DFT results

BaSr3SeTe3 in Amm2, +1% (010) biaxial strain / r2SCAN (remark: doubtful) / mean electron effective mass 0.38 m_e
ordered InP0.875Sb0.125 in P-4m2, keeping the In8As7Sb lattice / HISS+SOC / calculated band gap 0.9 eV
MgTaVO6 in Cm / LDA+U / volume 11 Å³/atom
Ga2Al2NAs3 in P-4m2 / TM / volume 19 Å³/atom
Sn6SSeTe4 in Cm / GW (G0W0@r2SCAN) (remark: doubtful) / calculated smallest direct gap 0.275 eV
Ba2GeSe2S2 in P2_1/m / r2SCAN50 / calculated smallest direct gap 5.398 eV
In3GaAl6As6Sb4 in C2, +1% uniaxial strain along [100] / PBEsol / volume 27 Å³/atom
AlB4N5 in I-4 / PBEsol / shear modulus (Hill average) 268.6 GPa / Young's modulus (Hill average) 635.0 GPa / elastic constant C11 646.5 GPa / elastic constant C12 145.8 GPa / elastic constant C13 198.8 GPa
C10H6Cl2N2S2 in P-1, under an applied pressure of 4 GPa / PBEsol+D3(BJ) / hole mass (harmonic mean over directions) 4.040 m_e
ZrGe2Si3N8 in Pm / r2SCAN / mean distance from the Zr site to its 4 nearest neighbours 2.017 Å
PtAg3 in P6_3/mmc, P63/mmc before relaxation / WC (remark: doubtful: it includes the strain energy of another functional's geometry) / energy relative to the I4/mmm structure 158.8 meV/atom
C10H12N2O8S2 in P-1 / HSE06+D3 / calculated band gap 5.2 eV